Calculated properties

| Formula | Symmetry | Functional | Formation energy from the elements [eV per atom] |
|---|---|---|---|
| AgCuF3 | I4/mmm | DFT (r2SCAN) | -1.54 |
| C16H12FNO5S | P-1 | r²SCAN+rVV10 | -0.28 |